Calculated properties

## V2FePt3, (010) film, about 11 Å thick ({110} on the underlying tetragonal axes), with Co for the outermost Pt
GGA-PBEsol results
remark: doubtful
average DOS within approximately ±0.2 eV of the Fermi level: 1.079 states/eV per atom
electron spin polarization in an energy window around E_F: -21.31 %
maximum local spin moment: 1.944 μB

## ScAu8Ag2, (100) film, ~14 Å thick, indexed on the ordered crystal's axes, outermost Ag replaced by Zn
GGA-PBEsol results
average DOS within approximately ±0.2 eV of the Fermi level: 0.295 states/eV per atom

## Hf3PtAl3Ge2 [No. 189], (10-10) face, film 17.6 angstroms in thickness
SG4 results
average DOS within approximately ±0.2 eV of the Fermi level: 0.582 states/eV per atom

## BaAl2Ge2 [I4/mmm], (100) surface, 4.3 Å film
vdW-DF2 results
remark: doubtful
average DOS within approximately ±0.2 eV of the Fermi level: 0.730 states/eV per atom

## Rh3Sn [Pm-3m]
HSE results
average DOS within approximately ±0.2 eV of the Fermi level: 0.561 states/eV per atom
average Fermi velocity: 5.117 10⁵ m/s

## Au3Ag2Zn2 [No. 12], (001) face, film 12.6 angstroms in thickness
r²SCAN results
remark: doubtful
average DOS within approximately ±0.2 eV of the Fermi level: 0.288 states/eV per atom

## La3Mn2N5 [No. 71]
HSE results
remark: not the ground state
average DOS within approximately ±0.2 eV of the Fermi level: 0.207 states/eV per atom
electron spin polarization in an energy window around E_F: -82.53 %
maximum local spin moment: 3.116 μB

## La6AlSb2 [No. 189], (10-10) face, film 22.0 angstroms in thickness
HSE12 results
average DOS within approximately ±0.2 eV of the Fermi level: 0.940 states/eV per atom

## TaPt2SSe5 [No. 8], sheet, 1-layer-thick film
rVV10 results
average DOS within approximately ±0.2 eV of the Fermi level: 0.565 states/eV per atom

## PtCu [No. 141], (001) face, film 9.5 angstroms in thickness
r²SCAN+SOC results
average DOS within approximately ±0.2 eV of the Fermi level: 1.114 states/eV per atom

## Y8Al [No. 139], (101) face, film 8.7 angstroms in thickness
HSE results
average DOS within approximately ±0.2 eV of the Fermi level: 1.031 states/eV per atom

## MgGa2 [No. 194], (0001) face, film 13.6 angstroms in thickness
r²SCAN+SOC results
remark: doubtful
average DOS within approximately ±0.2 eV of the Fermi level: 0.367 states/eV per atom

## Ta3Ag2, (110) film, about 7 Å thick, with Cu for the outermost Ag
r²SCAN results
average DOS within approximately ±0.2 eV of the Fermi level: 0.663 states/eV per atom

## Ir2Rh [I41/amd], (001) surface, 17.2 Å film
DFT-LDA results
average DOS within approximately ±0.2 eV of the Fermi level: 1.091 states/eV per atom

## TaMn2Co3 [No. 65], (010) face, film 6.2 angstroms in thickness
r²SCAN results
average DOS within approximately ±0.2 eV of the Fermi level: 0.587 states/eV per atom
electron spin polarization in an energy window around E_F: -11.01 %
maximum local spin moment: 3.805 μB

## NiCu2Zn3 [P4/mmm]
vdW-DF3-opt1 results
average DOS within approximately ±0.2 eV of the Fermi level: 0.359 states/eV per atom

## Pd4CuSn [No. 12], (010) face, film 4.3 angstroms in thickness
GGA-PBEsol results
remark: doubtful
average DOS within approximately ±0.2 eV of the Fermi level: 0.662 states/eV per atom

## Ta2PdAl3 [P63/mmc], (10-10) surface, 13.4 Å film
HSE results
average DOS within approximately ±0.2 eV of the Fermi level: 0.412 states/eV per atom

## V5Mo [No. 12], (010) face, film 8.5 angstroms in thickness
HISS results
average DOS within approximately ±0.2 eV of the Fermi level: 0.842 states/eV per atom

## Heusler VNi2Al, (110) face, film 6.1 angstroms in thickness
r²SCAN results
average DOS within approximately ±0.2 eV of the Fermi level: 1.067 states/eV per atom

## In3Ga2Te5 [No. 139]
r²SCAN-L results
average DOS within approximately ±0.2 eV of the Fermi level: 0.434 states/eV per atom

## Sr2Pd2Bi3 [No. 12], (100) face, film 5.3 angstroms in thickness
WC results
average DOS within approximately ±0.2 eV of the Fermi level: 0.244 states/eV per atom

## Mg3Ga [No. 187], (11-20) face, film 7.9 angstroms in thickness
OFR2 results
remark: doubtful
average DOS within approximately ±0.2 eV of the Fermi level: 0.379 states/eV per atom

## Zr2Rh2In [P4/mbm], (100) surface, 7.5 Å film
GGA-PBEsol results
average DOS within approximately ±0.2 eV of the Fermi level: 0.683 states/eV per atom